4H-SiC (space group P63mc), Cl on C's site next to Ga on Si's site, 4H polytype, charge -1, spin 1/2, on the hexagonal site of C and the hexagonal site of Si, about C1 symmetry, nucleus: Si with 4 C at 1.89 Å and 1 Si at 2.63 Å, 2.63 Å from the atom with the most spin; DD-PBE0 on HSE06 geometries (remark: rough, as it's sensitive to the k-mesh; the isotropic part lacks core polarization); isotropic hyperfine interaction with the ²⁹Si nucleus: -21.0 MHz; axial component b of the ²⁹Si hyperfine tensor (A∥ = a + 2b): -1.58 MHz